Simulation summary

Calculations on RaSi [P212121] with HSE06 yield a calculated E<sub>gap</sub> of 0.13 eV. Calculations on orthorhombic Lu<sub>2</sub>Mo<sub>3</sub>O<sub>12</sub> with HSE06 yield a calculated E<sub>gap</sub> of 5.49 eV. Calculations on KZn7Pd7NbF48 [P1, No. 1] with r2SCAN0 yield a calculated E<sub>gap</sub> of 5.08 eV. With r²SCAN, we obtain for NaAg<sub>2</sub>CuHf<sub>2</sub>O<sub>6</sub> [C2/m] a calculated E<sub>gap</sub> of 1.50 eV. With HSE06, we obtain for TlRhO<sub>2</sub>(OH)<sub>2</sub> [C2/c] a calculated E<sub>gap</sub> of 2.24 eV. Calculations on Be<sub>2</sub>SnGeP<sub>4</sub> [I-4] with HSE06 yield a calculated E<sub>gap</sub> of 1.62 eV. Calculations on Ba<sub>4</sub>AgTa<sub>3</sub>O<sub>12</sub> [Im-3m] with HSE06 yield a calculated E<sub>gap</sub> of 2.32 eV. Calculations on Sr<sub>3</sub>(BO<sub>3</sub>)<sub>2</sub> [R-3c] with HSE06 yield a calculated E<sub>gap</sub> of 6.21 eV. Calculations on LaPb7 [Fm-3m] with r²SCAN yield a calculated E<sub>gap</sub> of 0.00 eV. With r2SCAN+rVV10, we obtain for CsAsSeS<sub>5</sub> [P1] a calculated E<sub>gap</sub> of 1.89 eV. Calculations on La<sub>2</sub>Hf<sub>3</sub>O<sub>9</sub> [C2/c] with HSE06 yield a calculated E<sub>gap</sub> of 5.87 eV. With r2SCAN+rVV10, we obtain for Ni<sub>14</sub>In<sub>7</sub>WTe<sub>14</sub> [P6<sub>3</sub>/m] a calculated E<sub>gap</sub> of 0.00 eV.